First-principles data

MoAlSb, (100) film, about 9 Å thick, with Ga for the outermost Al | DFT-PBEsol | mean nearest-neighbour distance 2.725 Å | vertical distance between the top and bottom atoms 7.139 Å | distance from a substituted site to the nearest host atom in the film 2.794 Å
(101) Al5NbNi4 surface (P4/mmm, tetragonal), t_film = 8.4 Å | DFT-r2SCAN | mean nearest-neighbour distance 2.449 Å | distance between the top and bottom atomic planes of the slab 7.629 Å | shortest nearest-neighbor distance 2.349 Å